Computed values

| crystal | space group | system | functional | remark | formation enthalpy [eV] |
|---|---|---|---|---|---|
| monoclinic In2Al2P3As | Pm, monoclinic | Al_In⁰ center (next to 1 As and 3 P), supercell size: 32 atoms, reference: pure elements | SevenNet-l3i5 (machine-learned potential) | - | -0.8 |
| trigonal ZrTaAlC | P-3m1, trigonal | V_Zr⁰ center, supercell size: 32 atoms, reference: pure elements | PET-MAD-S 1.6 (machine-learned potential) | - | 5.0 |
| In2Ga2AsSb3 | R3m | neutral Ga vacancy (next to 1 As and 3 Sb), 32-atom cell, from the pure elements | r²SCAN | - | 2.8 |
| orthorhombic Hf3ZrO8 | Amm2, orthorhombic | V_O⁰ center (site 1 of 6), supercell size: 24 atoms, reference: pure elements | GGA-PBE | - | 6.0 |
| Ta3SbO10 | Pm | neutral O vacancy (site 8 of 10), 28-atom cell, from the pure elements | AM05 | doubtful: it includes the strain energy of another functional's geometry | 1.3 |
| orthorhombic SiSe2 | Ibam, orthorhombic | Se_i⁰ center, Si-rich case, periodic cell with 48 atoms | PBE+D3(BJ) | - | 1.4 |
| monoclinic LuScSi2O7 | C2, monoclinic | F_i⁰ center, supercell size: 33 atoms, reference: pure elements | GGA-PBE | - | -0.1 |
| rhombohedral In7Te10 | R32, rhombohedral | V_Te⁰ center (site 5 of 5), In-rich case, periodic cell with 34 atoms | PET-OMat-S (machine-learned potential) | - | 1.3 |
| monoclinic Sc7Cl10 | C2/m, monoclinic | H_i⁰ center, Cl-rich case, periodic cell with 51 atoms | GGA-PBEsol | - | -1.2 |
| monoclinic TiNbAl6 | C2/m, monoclinic | H_i⁰ center, supercell size: 24 atoms, reference: pure elements | r²SCAN | - | 0.2 |
| orthorhombic In3GaP4 | Amm2, orthorhombic | P_Ga⁰ center, supercell size: 32 atoms, reference: pure elements | r2SCAN+D4+SOC | doubtful: it includes the strain energy of another functional's geometry | 2.8 |
| NiCuAl | P3m1 | neutral Al-on-Ni antisite, 27-atom cell, from the pure elements | GGA-PBEsol | - | -0.5 |
| WTe2 | - | W_Te⁰ center in a sheet, W-rich case, periodic cell with 36 atoms | SevenNet-l3i5 (machine-learned potential) | - | 2.3 |
| trigonal Si2CGe | P3m1, trigonal | Si_C⁰ center, +2% biaxial strain in the (0001) plane of the ordered structure, 36-atom supercell, referenced to the pure elements | GGA-PBEsol | - | -1.4 |
| chalcopyrite CuGaTe2 | - | Te_i⁰ center, supercell size: 32 atoms, reference: pure elements | RPBE | doubtful: it includes the strain energy of another functional's geometry | 3.1 |
| paramelaconite (Cu4O3) | - | V_Cu⁰ center (2-fold site), Cu-rich case, periodic cell with 28 atoms | SevenNet-0 (machine-learned potential) | - | 0.7 |